First-principles data

DFT-PBEsol gives the (001) facet of ordered Mg0.8Zn0.2In (P-1, No. 2) (13.5 Å film) a computed band gap of 0.00 eV.

DFT-HSE06 gives ZrTa3Ga2 (Fmm2, No. 42) a computed band gap of 0.00 eV.